| Crystal | Case | Functional | Remark | Result |
|---|---|---|---|---|
| amorphous HfO2 with 6.7 OH per nm² | reaction [C6H6N]* + Hf(OiPr)4 → OiPr* + [C6H6N]Hf(OiPr)3 (Hf(OiPr)4 = tetraisopropoxohafnium) at a full inhibitor layer of aniline (bound by aniline + OH* → C6H6N* + H2O; 4.2 per nm²), 1.19 nm² cell, gas at 10 Pa | transition-state theory on optB88-vdW//r2SCAN+rVV10 | not checked against measurements; from a constrained structure, not a true saddle; one patch of a glass that a learned potential made; with estimated vibrations | base-10 logarithm of the reverse rate coefficient in s⁻¹ at 250 °C 2.4; log10 of the reaction probability per surface collision at 250 °C -12.7 |
| clean (100) surface of TiN | reaction Ru(tmm)(CO)3 → Ru(tmm)(CO)2* + CO* (Ru(tmm)(CO)3 = tricarbonyl(trimethylenemethane)ruthenium) at a full inhibitor layer of 1-octanethiol (bound by OctSH → C8H17S* + ½ H2; 5.6 per nm²), less one molecule per cell,, supercell area 1.78 nm², p_gas = 10 Pa | transition-state theory on r2SCAN+rVV10 | not checked against measurements; a higher saddle may lie on the way; from a constrained structure, not a true saddle; the reference layer relaxed to a lower form; with estimated vibrations | base-10 logarithm of the reverse rate coefficient in s⁻¹ at 250 °C 6.9 |